We ran BEEF-vdW on a neutral Cu interstitial in orthorhombic Ba3SiO (space group #62) (simulation box of 40 atoms) (remark: doubtful) and found that its M_tot per cell is 0.002 μ_B and its largest local spin magnetic moment μ_spin is 0.000 μ_B.
When a neutral Ga-on-Sc antisite in tetragonal ScHf2Ga9 (space group #123) (simulation box of 48 atoms) is calculated with HISS, the DOS within ~0.4 eV of EF is 0.305 states/eV per atom.
We ran DSH on a Cl substitutional on O in cubic Ni2GeO4 (nickel orthogermanate) (space group #227) (substituted fraction x = 1/32) and found that its computed max. energy gap near EF is 2.147 eV, its computed highest occupied to lowest unoccupied eigenvalue gap is 1.107 eV, its M_tot per cell is 31 μ_B and its largest local spin magnetic moment μ_spin is 1.831 μ_B.
When a neutral Fe-on-As antisite in Fe3As (space group Pm-3n) (32-atom cell, Fe-rich) is calculated with r²SCAN+rVV10, the formation energy is -0.34 eV.
When a neutral missing S atom (next to 3 Ta) in trigonal Hf2TaS2Se4 (space group #156) (supercell size: 36 atoms, reference: pure elements) is calculated with mBEEF (remark: doubtful: it includes the strain energy of another functional's geometry), the formation energy is 1.76 eV.
We ran DFT (PBEsol) on Hf2Au3Cu (space group P4mm) and found that its lowest optical phonon frequency at Γ (imaginary shown as negative) is 55.70 cm^-1.
When a neutral missing Si atom in orthorhombic V3SiC (space group #62) (simulation box of 40 atoms) is calculated with HSE06 hybrid DFT, the DOS within ~0.4 eV of EF is 0.443 states/eV per atom.
We ran MACE-MPA-0 (machine-learned potential) on a neutral Mn-on-Fe antisite (site 2 of 5) in MnFe8Pt2Pd (space group Pm) (24-atom cell, from the pure elements) (remark: not the ground state) and found that its formation energy is 0.00 eV.
We ran DFT-LDA on a neutral missing In atom (site 1 of 2) in rhombohedral In2Ga2Al3P7 (space group #160) (simulation box of 42 atoms) (remark: doubtful: the moment doesn't fit the electron count, so bands are partly filled on this k-mesh) and found that its M_tot per cell is 1.133 μ_B and its largest local spin magnetic moment μ_spin is 0.629 μ_B.
When tetragonal MnPdP(100) (space group #129) (d_slab = 9.1 Å) is calculated with r2SCAN meta-GGA, the surface energy σ is 1.09 J/m2.
We ran DFT-LDA on tetragonal Cs4TlCl5 (space group #79) (remark: doubtful) and found that its hole effective mass mh* harmonically averaged over directions is 2.474 m0.
When a neutral missing Sr atom (site 2 of 2) in tetragonal Sr3ScIn12 (space group #123) (simulation box of 32 atoms) is calculated with WC, the DOS within ~0.4 eV of EF is 0.540 states/eV per atom.
When the (110) surface of SrMg3La2 (space group P4/mmm) (8.4 Å film) is calculated with r2SCAN meta-GGA, the vacuum work function is 3.14 eV.
We ran r2SCAN meta-GGA on a (100)-oriented film of FeCo2Pt (ca. 7 Å thick, outermost iron exchanged for copper) and found that its DOS within ~0.2 eV of EF is 0.694 states/eV per atom, its DOS spin polarization near EF is -65.80 % and its largest local spin magnetic moment μ_spin is 3.012 μ_B.
We ran HISS+SOC on rhombohedral HgAsP(11-20) (space group #160) (d_slab = 3.5 Å) and found that its computed band-gap energy is 0.00 eV.
We ran DFT-LDA on a Tl substitutional on Al (site 2 of 3) in triclinic In2GaAl3As6 (space group #1) (substituted fraction x = 1/12) (remark: doubtful: it includes the strain energy of another functional's geometry) and found that its substitution energy is 1.39 eV.
We ran DFT (PBEsol) on tetragonal V3Mo2Pd (space group #123) and found that its compression modulus is 226 GPa.
We ran r2SCAN meta-GGA on a neutral V interstitial in Rb2VCl5Br (space group I4mm) (36-atom cell) and found that its DOS spin polarization near EF is 99.86 % and its M_tot per cell is 9 μ_B.
We ran PET-OMAD-S (machine-learned potential) on a neutral Se-on-S antisite (next to 4 Cd) in orthorhombic ordered Mg0.25Cd0.75S0.5Se0.5 (space group #38) (supercell size: 32 atoms, reference: pure elements) and found that its formation energy is 0.16 eV.
We ran r2SCAN meta-GGA on tetragonal Nb5Mo4Cu(110) (space group #123) (d_slab = 9.1 Å) and found that its average nearest-neighbour interatomic distance is 2.682 Å, its film thickness measured between the outermost atomic centers is 6.758 Å and its shortest nearest-neighbor distance is 2.630 Å.
When an In substitutional on Sn in rhombohedral SnSi3CGe3 (space group #160) (substituted fraction x = 1/4) is calculated with r²SCAN+SOC (remark: doubtful: it includes the strain energy of another functional's geometry), the substitution energy is -0.12 eV.
We ran DFT (PBEsol) on the (110) surface of Ta3W2Mo (space group P4/mmm) (6.8 Å film) and found that its DOS within ~0.2 eV of EF is 0.970 states/eV per atom.
When orthorhombic Cu3Au3Ag2In6Sn2 (space group #42) is calculated with SG4, the DOS within ~0.4 eV of EF is 0.316 states/eV per atom.
We ran PBEsol+DMFT on a Si substitutional on In in orthorhombic InNbO4 (indium orthoniobate) (space group #30) (substituted fraction x = 1/4) and found that its largest persistent d-electron local moment in the paramagnet is 0.839 μ_B and its max. instantaneous d moment is 1.504 μ_B.
We ran HSE06 hybrid DFT on the (11-20) surface of SrCaCu2P2 (space group P-3m1) (4.0 Å film) and found that its computed band-gap energy is 1.56 eV.
We ran HISS on a (10-10) film of FePt2 (about 13 Å thick) and found that its magnetization M is 1.40 Bohr magnetons per atom.
When tetragonal Hf2Ge (space group #140) is calculated with HSE03, the DOS within ~0.4 eV of EF is 0.329 states/eV per atom.
When Rb2NaMnH6 (space group P-3m1) is calculated with HSE06 hybrid DFT, the computed highest occupied to lowest unoccupied eigenvalue gap is 2.525 eV.
We ran r²SCAN+SOC on monoclinic PbCd2ZnSe4(010) (space group #8) (d_slab = 10.6 Å) (remark: doubtful: it includes the strain energy of another functional's geometry) and found that its surface energy σ is 0.19 J/m2.
When monoclinic Mg2Au3Ag2Hg2 (space group #8) is calculated with WC (remark: doubtful: it includes the strain energy of another functional's geometry), the formation energy from the elements is -0.41 eV per atom.
We ran PET-OMat-S (machine-learned potential) on orthorhombic Be2Zn2CdSSe4 (space group #44) and found that its formation energy from the elements is -0.71 eV per atom.
When tetragonal Ti3Ta2Ru4Co (space group #99) is calculated with PET-OMat-S (machine-learned potential), the isotropic shear modulus μ (Hill approximation) is 74.60 GPa, the E_Hill is 199.8 GPa, the C11 is 326.3 GPa, the C12 is 134.0 GPa, the C13 is 169.0 GPa and the C33 is 271.7 GPa.